Calculated properties

According to hybrid DFT (HSE06), the tetragonal LaYInGa(110) surface (space group P4mm, #99) (10.4 Å film) (remark: doubtful: it includes the strain energy of another functional's geometry) has a specific surface energy of 0.93 J/m2.
According to DFT (LDA), wurtzite aluminum arsenide (space group P6₃mc, #186) has a reciprocal of the direction-averaged inverse hole effective mass of 0.294 mₑ.
According to PET-OMat-S+D3(BJ) (machine-learned potential), the point defect Al(Ga) in tetragonal AgCd₂GaSe₄ (space group I4̄2m, #121) (1 in 5) has an energy of substitution of -0.67 eV.
At the DFT (PBEsol) level, Li5AgV2S6Se2 (space group Cm) shows an electron band mass of 2.30 mₑ.